Q: What does rev-vdW-DF2 on r2SCAN+rVV10 geometries give for the reaction Si-N + HF → Si-F + H-N of one molecule with one Si-N bond in amorphous Si44N62H26 (a model of SiN:H at 20 at.% H concentration) (at one 1.76 Å bond picked as typical, with the attacked Si bonded to 4 N, and the leaving N to 3 Si at angles of 120° and 122° to the bond) (remark: barely checked against measurements; the glass is a bond-switching model; probably about 0.2 eV too low, to judge by coupled cluster on molecules; the highest of 2 saddles; the attacked bond doesn't fully break; a higher saddle may lie on the way)?
A: The energy of the transition state with respect to the separated reactants (free molecule and glass) is 0.64 eV and the E_a (from the molecule's lowest state next to the bond) is 0.95 eV.

Q: What does rev-vdW-DF2//r2SCAN+rVV10 give for the reaction [C2H5O]* + HfCl4 → Cl* + [C2H5O]HfCl3 at a full inhibitor layer of ethanol (bound by EtOH → C2H5O* + ½ H2; 5.4 per nm²) on bare Co(0001) (1.47 nm² cell) (remark: not checked against measurements; a lower path may exist; the top may be a constrained point on the way into the layer)?
A: The energy of the transition state with respect to the separated reactants is 0.61 eV.

Task: estimate the rev-vdW-DF2//r2SCAN+rVV10 result for the reaction HfCl4 → HfCl3* + Cl* at a full inhibitor layer of aniline (bound by aniline + OH* → C6H6N* + H2O; 4.3 per nm²), less one molecule per cell, on amorphous InGaZnO4 with 6.9 OH/nm² (1.16 nm² cell) (remark: not checked against measurements; from a constrained structure, not a true saddle; one patch of a glass that a learned potential made; the slab has a lower form).
Answer: energy of the transition state with respect to the separated reactants -0.21 eV, barrier height measured from the adsorbed state 0.83 eV and TS energy on the inhibited surface relative to that on the uninhibited surface, each at its best site 1.30 eV

Task: estimate the ωB97M-V//r2SCAN+rVV10 result for the reaction [C5H7O2]* + Ru(dmpd)2 → dmpd* + [C5H7O2]Ru(dmpd) (Ru(dmpd)2 = bis(2,4-dimethylpentadienyl)ruthenium) at a full inhibitor layer of acetylacetone (enol) (bound by Hacac + NH2* → C5H7O2* + NH3; 3.4 per nm²) on amorphous Si3N4 with 4.3 NH2 and 4.3 NH per nm² (1.16 nm² cell) (remark: not checked against measurements; from a constrained structure, not a true saddle; its edge-sharing tetrahedra may be unusually reactive; one patch of a glass that a learned potential made; the slab has a lower form).
Answer: energy of the transition state with respect to the separated reactants 7.14 eV and barrier height measured from the adsorbed state 7.94 eV

Q: What does rev-vdW-DF2//r2SCAN+rVV10 give for the reaction O-[C3H9Si]* + Hf(NMe2)4 → O-Hf(NMe2)3* + [C3H9Si]NMe2 (Hf(NMe2)4 = tetrakis(dimethylamido)hafnium) at a full inhibitor layer of hexamethyldisilazane (bound by SiMe3(NHSiMe3) + H* → SiC3H9* + SiC3H11N; 2.5 per nm²), less one molecule per cell, on amorphous HfO2 with 6.7 OH/nm² (1.19 nm² cell) (remark: not checked against measurements; from a constrained structure, not a true saddle; one patch of a glass that a learned potential made; other bonds change too)?
A: The energy of the transition state with respect to the separated reactants is 0.05 eV and the barrier height measured from the adsorbed state is 0.96 eV.

Task: estimate the r2SCAN+rVV10 result for the reaction Hf(NMe2)4 → C8H23HfN4* + H* (by C-H scission; Hf(NMe2)4 = tetrakis(dimethylamido)hafnium) at a full inhibitor layer of ethanethiol (bound by EtSH → C2H5S* + ½ H2; 6.1 per nm²) on bare W(110) (1.48 nm² cell) (remark: not checked against measurements; the inhibitors move aside, over an unknown barrier).
Answer: energy of the transition state with respect to the separated reactants 1.75 eV, barrier height measured from the adsorbed state 2.29 eV and TS energy on the inhibited surface relative to that on the uninhibited surface, each at its best site 5.37 eV

Task: estimate the optB88-vdW//r2SCAN+rVV10 result for the reaction O-[C3H9Si]* + MoO2Cl2 → O-MoOCl2(O[C3H9Si])* at a full inhibitor layer of (dimethylamino)trimethylsilane (bound by SiMe3(NMe2) + H* → SiC3H9* + C2H7N; 2.5 per nm²) on hydroxylated α-cristobalite SiO2(101) (4.9 single silanols/nm²) (1.63 nm² cell) (remark: not checked against measurements).
Answer: energy of the transition state with respect to the separated reactants 1.39 eV, barrier height measured from the adsorbed state 1.87 eV and reaction energy from the separated reactants to the adsorbed products -0.56 eV

Task: estimate the optB88-vdW//r2SCAN+rVV10 result for the reaction Hf(NMe2)4 → C8H23HfN4* + H* (by C-H scission; Hf(NMe2)4 = tetrakis(dimethylamido)hafnium) at a full inhibitor layer of methanethiol (bound by MeSH → CH3S* + ½ H2; 6.3 per nm²), less one molecule per cell, on clean Ru(0001) (1.57 nm² cell) (remark: not checked against measurements; the inhibitors move aside, over an unknown barrier).
Answer: energy of the transition state with respect to the separated reactants 0.10 eV, barrier height measured from the adsorbed state 0.64 eV, TS energy on the inhibited surface relative to that on the uninhibited surface, each at its best site 2.82 eV and reaction energy from the separated reactants to the adsorbed products -0.26 eV

Task: estimate the HSE06-D3(BJ)//r2SCAN+rVV10 result for the reaction MoCl5 → MoCl4* + Cl* at a full inhibitor layer of acetic acid (bound by AcOH + OH* → C2H3O2* + H2O; 5.7 per nm²) on native cobalt oxide, modelled as wurtzite CoO(0001) with 5.7 bridging OH/nm² (1.40 nm² cell) (remark: not checked against measurements; a higher saddle may lie on the way; from a constrained structure, not a true saddle; its electronic state is in doubt; the constraint may raise the top).
Answer: energy of the transition state with respect to the separated reactants 2.37 eV and TS energy on the inhibited surface relative to that on the uninhibited surface, each at its best site 6.59 eV

Task: estimate the r2SCAN+rVV10 result for the reaction Si-O + H2O → Si-OH + H-O of one molecule with one Si-O bond in amorphous Si4O5N2 network (at one 1.64 Å bond picked for a low transition state, with the attacked Si bonded to 3 O and 1 N, and the leaving O to 2 Si at an angle of 94° to the bond) (remark: barely checked against measurements; a learned potential made the glass; probably about 0.2 eV too low, to judge by coupled cluster on molecules).
Answer: energy of the transition state with respect to the separated reactants (free molecule and glass) 0.18 eV and E_a (from the molecule's lowest state next to the bond) 0.77 eV

Q: What does r2SCAN+rVV10 give for the reaction AlEt3 → AlEt2* + Et* (AlEt3 = triethylaluminium) at a full inhibitor layer of (dimethylamino)trimethylsilane (bound by SiMe3(NMe2) → SiC5H14N* + ½ H2; 2.0 per nm²) on clean Mo(110) (1.54 nm² cell) (remark: not checked against measurements; the inhibitors move aside, over an unknown barrier)?
A: The energy of the transition state with respect to the separated reactants is -1.37 eV, the barrier height measured from the adsorbed state is 0.19 eV, the TS energy on the inhibited surface relative to that on the uninhibited surface, each at its best site is 1.12 eV and the reaction energy from the separated reactants to the adsorbed products is -2.31 eV.

Task: estimate the r2SCAN+rVV10 result for the reaction [C5H13O2Si]* + Hf(NMe2)4 → NMe2* + [C5H13O2Si]Hf(NMe2)3* (Hf(NMe2)4 = tetrakis(dimethylamido)hafnium) at a full inhibitor layer of trimethoxy(propyl)silane (bound by Si(nPr)(OMe)3 + H* → SiC5H13O2* + CH4O; 2.3 per nm²) on hydroxylated monoclinic ZrO2(-111) facet bearing 4.5 bridging OH groups per square nanometer (1.33 nm² cell) (remark: not checked against measurements; from a constrained structure, not a true saddle).
Answer: energy of the transition state with respect to the separated reactants 3.14 eV and barrier height measured from the adsorbed state 3.81 eV

Q: What does HSE06-D3(BJ)//r2SCAN+rVV10 give for the reaction O-[C4H12NSi]* + Mo(NtBu)2(NMe2)2 → O-Mo(NtBu)2(NMe2)* + [C4H12NSi]NMe2 (Mo(NtBu)2(NMe2)2 = bis(tert-butylimido)bis(dimethylamido)molybdenum) at a full inhibitor layer of bis(dimethylamino)dimethylsilane (bound by SiMe2(NMe2)2 + H* → SiC4H12N* + C2H7N; 1.8 per nm²) on amorphous Al2O3 with 7.2 OH/nm² (1.11 nm² cell) (remark: not checked against measurements; a higher saddle may lie on the way; an unconfirmed saddle; one patch of a glass that a learned potential made; the slab has a lower form)?
A: The energy of the transition state with respect to the separated reactants is 2.94 eV.

Task: estimate the optB88-vdW//r2SCAN+rVV10 result for the reaction Ru(EtCp)(dmpd) → Ru(dmpd)* + EtCp* (Ru(EtCp)(dmpd) = (2,4-dimethylpentadienyl)(ethylcyclopentadienyl)ruthenium) at a full inhibitor layer of ethanol (bound by EtOH → C2H5O* + ½ H2; 6.7 per nm²) on clean (100) surface of TiN (1.78 nm² cell) (remark: not checked against measurements; a surface atom is drawn up, over an unknown barrier; from a constrained structure, not a true saddle).
Answer: energy of the transition state with respect to the separated reactants 5.79 eV, barrier height measured from the adsorbed state 6.52 eV and TS energy on the inhibited surface relative to that on the uninhibited surface, each at its best site 5.60 eV

Task: estimate the HSE06-D3(BJ)//r2SCAN+rVV10 result for the reaction O-H* + HfCl4 → O-HfCl3* + HCl at a full inhibitor layer of pyridine (bound by pyridine + H* → C5H6N*; 1.4 per nm²) on amorphous TiO2 with 4.1 OH per nm² (1.46 nm² cell) (remark: not checked against measurements; from a constrained structure, not a true saddle; includes a rearrangement of the surface; one patch of a glass that a learned potential made; the reference layer relaxed to a lower form).
Answer: energy of the transition state with respect to the separated reactants -1.37 eV, barrier height measured from the adsorbed state 0.36 eV and TS energy on the inhibited surface relative to that on the uninhibited surface, each at its best site 0.30 eV

Q: What does PBE0-D3(BJ) on r2SCAN+rVV10 geometries give for the reaction Si-Si + HF → Si-F + H-Si of one molecule with one Si-Si bond in SiOₓ (amorphous, x = 1.75, cell formula Si40O70) (at one 2.32 Å bond picked as typical, with the attacked Si bonded to 3 O and 1 Si, and the leaving Si to 2 O and 2 Si at angles of 106°, 106° and 117° to the bond) (remark: barely checked against measurements; the glass is a bond-switching model; other bonds change too; probably about 0.2 eV too low, to judge by coupled cluster on molecules)?
A: The energy of the transition state with respect to the separated reactants (free molecule and glass) is 2.12 eV and the E_a (from the molecule's lowest state next to the bond) is 2.04 eV.

Q: What does RPBE//r2SCAN+rVV10 give for the reaction HfCl4 → HfCl3* + Cl* (with further changes of bonds) on NiSi(010) (bare, space group Pnma, shortest axis b) (1.13 nm² cell) (remark: r2SCAN+rVV10 missed its lab check on barriers; the slab has a lower form)?
A: The energy of the transition state with respect to the separated reactants is 0.11 eV.

Q: What does r2SCAN+rVV10 give for the reaction [C2H3O2]* + HfCl4 → Cl* + [C2H3O2]HfCl3* at a full inhibitor layer of acetic acid (bound by AcOH + OH* → C2H3O2* + H2O; 3.8 per nm²) on model ruthenium native oxide, disordered RuO2 on Ru(0001), OH density 3.8 per nm² (1.57 nm² cell) (remark: not checked against measurements; from a constrained structure, not a true saddle; one patch of a glass that a learned potential made)?
A: The energy of the transition state with respect to the separated reactants is -0.29 eV and the barrier height measured from the adsorbed state is 1.82 eV.

Q: What does RPBE//r2SCAN+rVV10 give for the reaction C4H10N* + H2O → BuNH2 + OH* at a full inhibitor layer of butylamine (bound by BuNH2 → C4H10N* + ½ H2; 6.1 per nm²) on clean Cu(111) (1.48 nm² cell) (remark: r2SCAN+rVV10 missed its lab check on layers' densities and losses; an unconfirmed saddle)?
A: The energy of the transition state with respect to the separated reactants is 1.17 eV and the largest barrier from any local minimum along the path is -0.02 eV.

Q: What does r2SCAN on r2SCAN+rVV10 geometries give for the reaction Si-C + H2O → Si-OH + H-C of one molecule with one Si-C bond in Si36N22C28H54 model of a-SiCN:H at 39 at% H (at one 1.89 Å bond picked for a low product, with the attacked Si bonded to 1 H, 1 N and 2 C, and the leaving C to 1 H and 3 Si at angles of 90°, 110° and 146° to the bond) (remark: barely checked against measurements; the glass is a bond-switching model; probably about 0.2 eV too low, to judge by coupled cluster on molecules)?
A: The energy of the transition state with respect to the separated reactants (free molecule and glass) is 1.51 eV and the E_a (from the molecule's lowest state next to the bond) is 1.78 eV.

Task: estimate the rev-vdW-DF2 on r2SCAN+rVV10 geometries result for the reaction Sr-O + H2O → Sr-OH + H-O of one molecule with one Sr-O bond in amorphous SrTiO3 network (mean over 3 typical bonds) (remark: barely checked against measurements; a learned potential made the glass; probably about 0.2 eV too low, to judge by coupled cluster on molecules; the search is unsure in glasses with a metal; at some sites the attacked bond doesn't fully break; at some sites a higher saddle may lie on the way).
Answer: energy of the transition state with respect to the separated reactants (free molecule and glass) 0.31 eV

Q: What does ωB97M-V//r2SCAN+rVV10 give for the reaction Ru(tmm)(CO)3 → Ru(tmm)(CO)2* + CO (Ru(tmm)(CO)3 = tricarbonyl(trimethylenemethane)ruthenium) at a full inhibitor layer of (dimethylamino)trimethylsilane (bound by SiMe3(NMe2) + H* → SiC3H9* + C2H7N; 2.5 per nm²) on amorphous Si2N2O substrate exposing 1.7 NH2, 3.4 OH and 3.4 NH sites per square nanometer (1.18 nm² cell) (remark: not checked against measurements; a spectator ligand has slipped on or left its metal; from a constrained structure, not a true saddle; its edge-sharing tetrahedra may be unusually reactive; one patch of a glass that a learned potential made; the slab has a lower form)?
A: The energy of the transition state with respect to the separated reactants is 2.06 eV, the barrier height measured from the adsorbed state is 2.61 eV and the TS energy on the inhibited surface relative to that on the uninhibited surface, each at its best site is 1.17 eV.

Task: estimate the optB88-vdW//r2SCAN+rVV10 result for the reaction O-[C4H12NSi]* + HfCl4 → O-HfCl3* + [C4H12NSi]Cl at a full inhibitor layer of bis(dimethylamino)dimethylsilane (bound by SiMe2(NMe2)2 + H* → SiC4H12N* + C2H7N; 3.1 per nm²) on amorphous Ta2O5 with 4.7 OH/nm² (1.27 nm² cell) (remark: not checked against measurements; one patch of a glass that a learned potential made; the slab has a lower form).
Answer: energy of the transition state with respect to the separated reactants 1.26 eV, barrier height measured from the adsorbed state 1.85 eV, reaction energy from the separated reactants to the adsorbed products -0.02 eV and overall reaction energy, separated reactants to separated products 0.09 eV

Task: estimate the rev-vdW-DF2 on r2SCAN+rVV10 geometries result for the reaction Si-N + NH3 → Si-NH2 + H-N of one molecule with one Si-N bond in a-SiBCN (8 at.% H, Si28B24N54C8H10 supercell) (at one 1.84 Å bond picked for a low transition state and for a low product, with the attacked Si bonded to 4 N, and the leaving N to 3 Si at angles of 108° and 129° to the bond) (remark: barely checked against measurements; the glass is a bond-switching model; this glass's gap and easiest reactions may be those of defects; probably about 0.2 eV too low, to judge by coupled cluster on molecules).
Answer: energy of the transition state with respect to the separated reactants (free molecule and glass) -0.59 eV and E_a (from the molecule's lowest state next to the bond) 0.73 eV

Q: What does r2SCAN on r2SCAN+rVV10 geometries give for the reaction Hf-N + NH3 → Hf-NH2 + H-N of one molecule with one Hf-N bond in amorphous Hf2Si2O5N2 (mean over 3 typical bonds) (remark: barely checked against measurements; a learned potential made the glass; probably about 0.2 eV too low, to judge by coupled cluster on molecules; the search is unsure in glasses with a metal; at some sites the attacked bond doesn't fully break; at some sites a higher saddle may lie on the way; at some sites it includes a lasting rearrangement of the glass)?
A: The energy of the transition state with respect to the separated reactants (free molecule and glass) is 2.11 eV.

Task: estimate the HSE06-D3(BJ)//r2SCAN+rVV10 result for the reaction Hf(OtBu)4 → Hf(OtBu)3* + OtBu* (with further changes of bonds; Hf(OtBu)4 = tetrakis(tert-butoxo)hafnium) on Cu2O(100) with 5.6×10¹⁴ cm⁻² bridging OH (copper native oxide model) (1.43 nm² cell) (remark: r2SCAN+rVV10 missed its lab check on barriers; crowded by its periodic images).
Answer: energy of the transition state with respect to the separated reactants -0.82 eV